First-principles data

r²SCAN+rVV10 run on CuClF10 (P2_1/c, monoclinic) finished: elastic stiffness C44 = 8.0 GPa, elastic stiffness C55 = 5.8 GPa, elastic stiffness C66 = 8.6 GPa, elastic stiffness C15 = -1.3 GPa, elastic stiffness C25 = 2.8 GPa, elastic stiffness C35 = -0.8 GPa
r²SCAN+rVV10 run on CsRbCl6 (P2/m) finished: me* (19° from [101]) = 0.65 m₀, me* (6° from [10−1]) = 17 m₀, effective electron mass in the b direction = 17 m₀
DFT-r2SCAN run on Li2CuF6 (Pnnm, orthorhombic) finished: average Bader volume per Li atom = 3.0 Å³, average Bader volume per Cu atom = 6.3 Å³, average Bader volume per F atom = 13.9 Å³
r²SCAN+rVV10 run on C18H10BF2N3 (P-1, triclinic) finished: electron DOS mass mde = 2.9 m₀, Nc at room temperature = 1.2e+20 per cm³, energy separation to the next conduction band = 0.41 eV, effective mass (holes) = 3.3 m₀, valence-band density-of-states effective mass = 5.6 m₀, effective density of states at the valence band edge at room temperature = 3.3e+20 per cm³
DFT-r2SCAN run on BaCaLaSbO6 (P-1, triclinic) finished: elastic stiffness C24 = -5.4 GPa, elastic stiffness C25 = -0.3 GPa, elastic stiffness C26 = 6.3 GPa, elastic stiffness C34 = -16.1 GPa, elastic stiffness C35 = -4.4 GPa, elastic stiffness C36 = 11.5 GPa
DFT-r2SCAN run on La8Co3Ir (Cm, monoclinic) finished: volume per atom = 33.6 Å³ per atom
DFT-r2SCAN run on Sr4Ir3C5 (C2/m, monoclinic) finished: imaginary part of the interband dielectric function at 3 eV = 6.6, imaginary part of the interband dielectric function at 5 eV = 4.2
r²SCAN+rVV10 run on AgBi5Te8 (F-43m) finished: energy above the hull (EAH) = 90 meV per atom, cohesive energy of the solid = 2.72 eV per atom, theoretical density = 6.87 g/cm³, formation energy per atom including spin-orbit coupling = -0.083 eV per atom